Calculated properties

* orthorhombic CuCoSnS4 (Imma), Sb_{Co} defect, 1 in 4: DFT (PBEsol) (remark: doubtful) total spin magnetic moment of the cell 0.301 Bohr magnetons, largest local magnetic moment (spin contribution) 0.197 Bohr magnetons
* monoclinic MgCdSSe (Cm), Na_{Mg} defect (next to 1 S and 3 Se), 1 in 8: r2SCAN+D3(BJ)-ATM (remark: doubtful: the moment doesn't fit the electron count, so bands are partly filled on this k-mesh) total spin magnetic moment of the cell 0.840 Bohr magnetons, largest local magnetic moment (spin contribution) 0.210 Bohr magnetons
* orthorhombic Mg2TiO4 (Pbam), Mg_{Ti}^× defect, 28-atom cell: DFT-LDA (remark: doubtful: the moment doesn't fit the electron count, so bands are partly filled on this k-mesh) total spin magnetic moment of the cell 1.477 Bohr magnetons, largest local magnetic moment (spin contribution) 0.113 Bohr magnetons
* monoclinic Ba3WO5Cl2 (P2_1/m), v_{W}^× defect, 44-atom cell: LDA+U total spin magnetic moment of the cell 2 Bohr magnetons, largest local magnetic moment (spin contribution) 0.489 Bohr magnetons
* tetragonal Mg2AgInSe4 (I-42m), Au_{Mg} defect, 6.25% Au: DFT (PBEsol) (remark: doubtful: the moment doesn't fit the electron count, so bands are partly filled on this k-mesh) total spin magnetic moment of the cell 0.749 Bohr magnetons, largest local magnetic moment (spin contribution) 0.141 Bohr magnetons
* tetragonal Y2ScAlN4 (I-4), Ge_{Al} defect, 1 in 4: hybrid DFT (HSE06) (remark: doubtful) total spin magnetic moment of the cell 0.000 Bohr magnetons, largest local magnetic moment (spin contribution) 0.000 Bohr magnetons
* monoclinic Sr2HfPtO6 (C2/m), v_{Sr}^× defect, 30-atom cell: hybrid DFT (HSE06) (remark: doubtful) total spin magnetic moment of the cell 2 Bohr magnetons
* trigonal Sn3Br2I4 (P-3m1), Li_{i}^× defect, 36-atom cell: DFT (r2SCAN) (remark: doubtful) total spin magnetic moment of the cell 0.333 Bohr magnetons, largest local magnetic moment (spin contribution) 0.058 Bohr magnetons
* tetragonal SrGa2O4 (I-42d), v_{Sr}^× defect, 28-atom cell: hybrid DFT (HSE06) total spin magnetic moment of the cell 2 Bohr magnetons, largest local magnetic moment (spin contribution) 0.191 Bohr magnetons
* monoclinic Sc3AlO6 (C2/m), Ti_{Sc} defect (5-fold site), 1 in 12: DFT (PBEsol) total spin magnetic moment of the cell 1 Bohr magnetons, largest local magnetic moment (spin contribution) 0.634 Bohr magnetons
* monoclinic Zn5S2Se3 (Cm), Cu_{Zn} defect (site 3 of 3), 1 in 15: r2SCAN+rVV10 (remark: doubtful) total spin magnetic moment of the cell 0.447 Bohr magnetons, largest local magnetic moment (spin contribution) 0.151 Bohr magnetons
* orthorhombic Ta2O5 (Cmmm), Y_{Ta} defect, 1 in 8: DFT (r2SCAN) total spin magnetic moment of the cell 2 Bohr magnetons, largest local magnetic moment (spin contribution) 0.327 Bohr magnetons
* monoclinic CaCr2O6 (C2/m), Sc_{Ca} defect, 1 in 4: PBEsol+U total spin magnetic moment of the cell 9 Bohr magnetons, largest local magnetic moment (spin contribution) 1.504 Bohr magnetons
* rutile-type ZrO2, F_{O} defect, 12.5% F: DFT (r2SCAN) total spin magnetic moment of the cell 1 Bohr magnetons, largest local magnetic moment (spin contribution) 0.355 Bohr magnetons
* orthorhombic BeGePAs (I2_12_12_1), Be_{As}^× defect, 64-atom cell: DFT (PBEsol) (remark: doubtful: the moment doesn't fit the electron count, so bands are partly filled on this k-mesh) total spin magnetic moment of the cell 0.755 Bohr magnetons, largest local magnetic moment (spin contribution) 0.127 Bohr magnetons
* stannite Cu2ZnSnS4, Zr_{Cu} defect, 1 in 10: TM (remark: doubtful: the moment doesn't fit the electron count, so bands are partly filled on this k-mesh) total spin magnetic moment of the cell 0.736 Bohr magnetons, largest local magnetic moment (spin contribution) 0.165 Bohr magnetons
* Ni3Au (I4/mmm), Li substituting for Ni (site 1 of 2), 4.17% Li: DFT (r2SCAN) (remark: doubtful: the k-mesh, or the interpolation on it, may be too coarse) total spin magnetic moment of the cell 14.43 Bohr magnetons
* tetragonal Na2MnSnSe4 (I-4), v_{Na}^× defect (site 2 of 2), 32-atom cell: r2SCAN+rVV10 (remark: doubtful) total spin magnetic moment of the cell 0.195 Bohr magnetons, largest local magnetic moment (spin contribution) 4.318 Bohr magnetons
* stannite Cu2ZnSiTe4 (I-42m), Sn_{Zn} defect, 1 in 4: r2SCAN0 (remark: doubtful) total spin magnetic moment of the cell 0.250 Bohr magnetons, largest local magnetic moment (spin contribution) 0.040 Bohr magnetons
* Sn5Ge4Si3 (P3m1), Mn substituting for Si (next to 3 Ge and 1 Sn), 1 in 9: B1WC (remark: doubtful: the moment doesn't fit the electron count, so bands are partly filled on this k-mesh) total spin magnetic moment of the cell 4.499 Bohr magnetons, largest local magnetic moment (spin contribution) 4.193 Bohr magnetons
* MgO (Fm-3m), V substituting for Mg, 1 in 27: LDA+U total spin magnetic moment of the cell 3 Bohr magnetons, largest local magnetic moment (spin contribution) 2.571 Bohr magnetons
* titanite-type CaAlSiO4F, Sb_{Si} defect, 1 in 4: DFT-LDA total spin magnetic moment of the cell 1 Bohr magnetons, largest local magnetic moment (spin contribution) 0.288 Bohr magnetons
* tetragonal GaAl3N4 (P-4m2), v_{Al}^× defect (site 1 of 2), 32-atom cell: TM (remark: doubtful: the moment doesn't fit the electron count, so bands are partly filled on this k-mesh) total spin magnetic moment of the cell 0.875 Bohr magnetons, largest local magnetic moment (spin contribution) 0.144 Bohr magnetons
* trigonal Zr6MnS2 (P31m), Ar_{i}^× defect, 27-atom cell: hybrid DFT (HSE06) (remark: doubtful) total spin magnetic moment of the cell 5.472 Bohr magnetons